{"formula": "Hf3ZrFe4", "sg": "P4/mmm", "case": "Os substituting for Fe (next to 4 Hf and 4 Zr), 1 in 16", "xc": "HSE06", "remark": "doubtful: it includes the strain energy of another functional's geometry", "substitution energy [eV]": -1.83}
{"formula": "orthorhombic Ca2Pt3CuAs4", "sg": "C222, no. 21", "case": "Pb(As) (site 2 of 3), 1 in 12", "xc": "PET-OMAD-S (machine-learned potential)", "substitution energy [eV]": 0.91}
{"formula": "CaZr2Pd9", "sg": "P4/mmm", "case": "Ta substituting for Zr, 1 in 4", "xc": "PET-OMAD-S (machine-learned potential)", "substitution energy [eV]": 1.24}
{"formula": "Ti3Ta3Si4", "sg": "C2", "case": "Ga substituting for Si (site 3 of 3), 1 in 12", "xc": "HSE06", "remark": "doubtful: it includes the strain energy of another functional's geometry", "substitution energy [eV]": 0.87}
{"formula": "orthorhombic La2PtNi4Sb3", "sg": "C222, no. 21", "case": "Sn(Sb) (5-fold site), 1 in 9", "xc": "HSE06", "substitution energy [eV]": 0.70}
{"formula": "monoclinic ordered Zr0.5Ti0.5Te2", "sg": "P2/m, no. 10", "case": "Bi(Zr), 1 in 4", "xc": "rVV10", "substitution energy [eV]": 2.54}
{"formula": "tetragonal Nb3Si2", "sg": "P4/mbm, no. 127", "case": "Mn(Si), 1 in 12", "xc": "vdW-DF-cx", "remark": "doubtful: it includes the strain energy of another functional's geometry", "substitution energy [eV]": 1.71}
{"formula": "tetragonal Zr3GeO8", "sg": "I-42m, no. 121", "case": "Sr(Zr) (8-fold site), 1 in 6", "xc": "PET-OMat-S (machine-learned potential)", "substitution energy [eV]": 6.63}
{"formula": "monoclinic ordered Mg0.5Cd0.5Te", "sg": "Cm, no. 8", "case": "Sb(Cd) (site 1 of 2), 1 in 12", "xc": "r2SCAN+rVV10", "remark": "doubtful: it includes the strain energy of another functional's geometry", "substitution energy [eV]": 2.47}
{"formula": "cubic W", "sg": "Pm-3n, no. 223", "case": "La(W) (14-fold site), 1 in 32", "xc": "r2SCAN", "remark": "doubtful", "substitution energy [eV]": 5.00}
{"formula": "hexagonal ordered Hf0.5Zr0.5B2", "sg": "P6/mmm, no. 191", "case": "Na(Zr), 1 in 4", "xc": "PBEsol", "substitution energy [eV]": 4.95}
{"formula": "tetragonal Sc2NiAl8", "sg": "P4/mmm, no. 123", "case": "Ti(Sc), 1 in 8", "xc": "r2SCAN", "substitution energy [eV]": 0.40}